Simulation summary

* Au3Fe [C2/m]: SevenNet-0 (machine-learned potential) (remark: doubtful: it relaxed to a cell whose proportions differ from the given one's by over 8%) B_0 112 GPa